First-principles data

crystal, space group, case, functional, computed energy gap [eV]
CsInMo2O8, P-3m1, lattice fixed to that of RbInMo2O8, DD-RSH-CAM, 8.31
YScV2O8, I-4m2, -, DD-r2SCANH, 4.98